Calculated properties

Formula	Space group	Case	Method	Remark	Electron affinity [eV]
trigonal F<sub>6</sub>Na<sub>2</sub>Th	P-31m, No. 162	(11-20)-oriented surface, 5.6 Å film	r²SCAN	-	1.62
hexagonal AuCl<sub>2</sub>K	P6<sub>3</sub>/mmc, No. 194	(11-20)-oriented surface, 9.9 Å film	PBEsol	-	2.58
monoclinic I<sub>6</sub>InY	C2, No. 5	sheet, 1 layer	rVV10	-	4.94
BeTe<sub>2</sub>Zn	-	(010) film, about 8 Å thick ({11-20} on the underlying hexagonal axes), with Se for the outermost Te	HISS	-	2.86
rhombohedral BiKSe<sub>2</sub>	R3m, No. 160	(11-20)-oriented surface, 6.3 Å film	r²SCAN	-	3.25
RbNbAsO5Cl	P4/nmm	(100) surface, 10.0 Å film	r2SCAN+D3(BJ)-ATM	-	4.23
monoclinic As<sub>2</sub>In<sub>5</sub>N<sub>2</sub>Sb	Cm, No. 8	(010)-oriented surface, 8.0 Å film	r2SCAN+rVV10	-	4.20
monoclinic Ga<sub>3</sub>In<sub>3</sub>S<sub>2</sub>Te<sub>4</sub>	Cm, No. 8	sheet, 2 layers	LDA	-	4.19
KAuCl4	P21/c	(001) surface, 6.0 Å film	HSE06	-	4.76
triclinic AsCuO<sub>2</sub>	P-1, No. 2	sheet, 2 layers	rVV10	-	3.17
rhombohedral BrCa<sub>4</sub>IN<sub>2</sub>	R-3m, No. 166	(11-20)-oriented surface, 3.7 Å film	rev-vdW-DF2	-	2.20
FTl	-	(010) film, about 9 Å thick	PBEsol	-	2.76
monoclinic Bi<sub>3</sub>GaO<sub>6</sub>	P2<sub>1</sub>/c, No. 14	(001)-oriented surface, 12.2 Å film	r²SCAN	doubtful: the cells may differ in a second way, such as a distortion that only some of them made, so their differences needn't come from the stated change	2.49
monoclinic Cu<sub>2</sub>GeO<sub>3</sub>	Cc, No. 9	(010)-oriented surface, 5.3 Å film	HSE06	-	4.18
PS<sub>2</sub>SeZn	-	neutral Se<sub>S</sub> center in a sheet, 30-atom cell	HISS	-	3.26
tetragonal BiCa<sub>2</sub>F	P4/nmm, No. 129	(001)-oriented surface, 8.8 Å film	HSEsol+SOC	-	1.94
rhombohedral InScSe<sub>2</sub>	R-3m, No. 166	(11-20)-oriented surface, 7.7 Å film	HSE06	-	3.44
trigonal Cd<sub>2</sub>CsKP<sub>2</sub>	P-3m1, No. 164	(11-20)-oriented surface, 4.4 Å film	LDA	-	1.40
rhombohedral AlAs<sub>2</sub>B	R3m, No. 160	(11-20)-oriented surface, 7.3 Å film	optB88-vdW	-	4.37
monoclinic Mg<sub>2</sub>N<sub>3</sub>Ta	C2/c, No. 15	(110)-oriented surface, 9.9 Å film	BLYP	-	2.16
orthorhombic AlAs<sub>3</sub>In<sub>2</sub>	Imm2, No. 44	(010)-oriented surface, 6.3 Å film	r²SCAN	-	4.40
trigonal Ge<sub>2</sub>SiSn	P-3m1, No. 164	(10-10)-oriented surface, 14.3 Å film, hydrogen-capped	r2SCAN+SOC	-	3.99
orthorhombic As<sub>4</sub>In<sub>5</sub>P	Imm2, No. 44	(100)-oriented surface, 4.3 Å film	WC	-	3.44
tetragonal BiLa<sub>2</sub>N	P4/nmm, No. 129	(100)-oriented surface, 4.8 Å film	PBEsol	-	2.43
lakargiite (CaO<sub>3</sub>Zr)	-	(001)-oriented surface, 5.6 Å film	HSE03	-	1.91
monoclinic MoSTe<sub>3</sub>W	P2<sub>1</sub>/m, No. 11	sheet, 2 layers	r2SCAN+rVV10	-	3.62
tetragonal CsF<sub>5</sub>Pb<sub>2</sub>	I4/mmm, No. 139	(100)-oriented surface, 7.1 Å film	HSE06	doubtful: the cell's symmetry or starting geometry may have kept it from a lower structure	1.82
monoclinic Al<sub>4</sub>GaP<sub>2</sub>Sb<sub>3</sub>	Cm, No. 8	(010)-oriented surface, 8.3 Å film	r²SCAN	-	4.10
cubic CaF<sub>6</sub>Ti	Fm-3m, No. 225	(001)-oriented surface, 12.3 Å film	HSE06	-	4.12
tetragonal BaFLaS<sub>2</sub>	P4/nmm, No. 129	(100)-oriented surface, 8.3 Å film	HSEsol	-	3.32
Tl2ZrSe3	P21/m	(010) surface, 4.0 Å film	HSE03	-	3.46
tetragonal Hg<sub>2</sub>S<sub>4</sub>SeZn<sub>3</sub>	I-4m2, No. 119	(100)-oriented surface, 5.9 Å film	HSE06	-	3.90